1. Cd3Zn5O8 (space group Pm): DFT-PBEsol (remark: doubtful: the gap is so narrow that the bands may be crossed or inverted) calculated VBM–CBM gap 0.11 eV
2. trigonal Sn2CGe (space group P3m1, no. 156): PBEsol+D3 average DOS within approximately ±0.2 eV of the Fermi level 0.233 states/eV per atom
3. Ga4AsP3 (space group P-43m): GFN1-xTB (tight binding) cell volume per atom 22.8 Å³ per atom
4. hexagonal cadmium(II) sulfide (space group P-6m2, no. 187): DFT (r2SCAN) (remark: doubtful: it includes the strain energy of another functional's geometry) energy difference ΔE with respect to the wurtzite phase 309.9 meV per atom
5. SrFe3Si2 (space group Imma): DFT-PBE unit cell dimension a 6.942 angstrom, lattice constant b 9.479 angstrom, cell parameter along the c axis 5.493 angstrom
6. tetragonal WTiNa2O6 (space group P4/mmm, no. 123): SevenNet-0 (machine-learned potential) cell volume per atom 12.0 Å³ per atom
7. orthorhombic VCu3Se2S2 (space group Cmm2, no. 35), under biaxial strain of -1.2% in the (010) plane: PET-OMAD-S+D3(BJ) (machine-learned potential) strain energy per atom 1.716 meV per atom, mean biaxial stress (tension positive) -1.232 GPa
8. ZrTi3Ge4Si4 (space group C2), -0.5% uniaxial strain along [001]: DFT-PBEsol calculated VBM–CBM gap 0.00 eV